First-principles data

With PBEsol, we obtain for a neutral vacant P site (site 4 of 4) in GaAl5P4As2 (P3m1) (36-atom simulation cell) (remark: doubtful: the moment doesn't fit the electron count, so bands are partly filled on this k-mesh) a net spin moment of the cell of 0.875 μB and a largest spin moment on one atom of 0.078 μB.
Calculations on Au at the Pd position (site 1 of 4) in Pd13Al9 (P-3m1) (1 out of 26) with SCAN+rVV10 (remark: doubtful: it includes the strain energy of another functional's geometry) yield a substitution energy of 0.23 eV.
Calculations on the (11-20) surface of Na2LiCoH6 (P-3m1) (7.5 Å film) with PBEsol yield a calculated smallest direct gap of 1.284 eV.
With r2SCAN, we obtain for Ge9Si5 (Cm) a lattice constant a of 17.20 Å, a lattice constant b of 3.949 Å and a lattice constant c of 9.667 Å.
Calculations on SrZn2GaGe (Fmm2) with r2SCAN yield a volume of 20.0 Å³/atom.
Calculations on WInO4 (Pmmm) with MGGAC yield a calculated band gap of 0.00 eV.
Calculations on the (001) surface of BaScCuTe3 (P2_1/m) (9.2 Å slab) with SevenNet-l3i5+D3(BJ) (machine-learned potential) yield a surface energy of 0.47 J/m2.
With r2SCAN, we obtain for Ni2Cu3Ag3Al2 (Pm) a volume of 13.8 Å³/atom.
With PBEsol, we obtain for Sn at the Si position in K2SiAs2 (Ibam) (1 out of 10) a substitution energy of 0.41 eV.
With r2SCAN, we obtain for Te at the Ge position in LT-TiPtGe (Te doping level: 12.5%) a lattice constant a of 5.997 Å, a mean distance from the doped site to its 4 nearest neighbours of 2.673 Å and a change in volume per atom of 2.409 %.
Calculations on the (010) surface of Hf3Pt2PdZnIn2 (Amm2) (19.3 Å slab) with OFR2 yield a work function of 4.27 eV.
Calculations on the (10-10) surface of Zr6RuIn (R-3) (11.7 Å slab) with optB88-vdW (remark: doubtful: it includes the strain energy of another functional's geometry) yield a surface energy of 1.85 J/m2.
Calculations on the (100) surface of ZrTi4Ir (C2/m) (12.1 Å slab) with PBEsol yield a work function of 3.53 eV.
With HISS, we obtain for the (11-20) surface of ordered Cd0.8Hg0.2S0.2Te0.8 (R3m) (4.5 Å slab) a calculated band gap of 2.87 eV.
Calculations on Hf at the Zr position in Tl2ZrBr6 (R-3) (1 out of 4) with HSE06 yield a calculated widest gap near the Fermi level of 3.608 eV and a calculated gap between filled and empty levels of 3.608 eV.
With MACE-MPA-0 (machine-learned potential), we obtain for neutral Se on the S site (site 1 of 4) in ordered CdS0.5Se0.5 (R3m) (relative to the pure elements, supercell of 48 atoms) a defect formation energy of -0.02 eV.
Calculations on a neutral vacant Sb site (site 2 of 6) in In4Al3AsSb6 (P1) (relative to the pure elements, supercell of 28 atoms) with PBEsol yield a defect formation energy of 2.56 eV.
With PBEsol, we obtain for the (10-10) surface of Mg3PtAl3Ge2 (P-62m) (5.8 Å slab) a surface energy of 1.10 J/m2.
Calculations on RhCo3 (P6_3/mmc) with MACE-MPA-0 (machine-learned potential) yield a bulk modulus of 201 GPa.
With r²SCAN+rVV10, we obtain for the (110) surface of Ni3AgAl4 (P4/mmm) (8.1 Å film) a surface energy of 1.78 J/m2.
With HSE06, we obtain for Sb at the As position in YPdAs (P4/nmm) (1 out of 8) a substitution energy of 0.51 eV.
With optB88-vdW, we obtain for LaAu2Ag2 (I4/mmm) a calculated band gap of 0.00 eV.
Calculations on the (0001) surface of Ni3Sn-type UPt3 (5.0 Å slab) with PBEsol yield a surface energy of 1.56 J/m2.
Calculations on PrAlO3 (R-3c) with HISS yield a net moment of 0.40 μB/atom.
Calculations on the (100) surface of BaMgAu (P4/nmm) (13.4 Å slab) with r²SCAN+SOC yield a work function of 2.76 eV.
Calculations on TiAl5 (C2/m) with PBEsol yield an energy of formation of -0.15 eV/atom.
Calculations on Se at the B position in low-pressure Mg3BN3 (Se doping level: 12.5%) with HSE06 yield a calculated gap between filled and empty levels of 1.473 eV, a net spin moment of the cell of 1 μB and a largest spin moment on one atom of 0.184 μB.
Calculations on the (11-20) surface of Ba2NH (P-3m1) (9.6 Å slab) with HSE06 yield a distance between the film's outermost nuclei of 7.969 Å and a shortest distance between two atoms of 2.407 Å.
With PBEsol, we obtain for CaScInO4 (Cmc21) a hole mass (harmonic mean over directions) of 4.083 m_e and an energy of mixing from CaSc2O4 and CaIn2O4 in the Cmcm structure of 18.13 meV/atom.
Calculations on Mn at the vanadium position in Ti3VC2 (P6_3/mmc) (1 out of 8) with PBEsol yield a substitution energy of -0.35 eV.
With HSE03, we obtain for CsRbPdS2 (Imm2) a mean electron mass of 0.97 m_e.
Calculations on vacancy-ordered double perovskite Cs2HfBr6 (Fm-3m) with HSE06 yield a calculated band gap of 4.51 eV.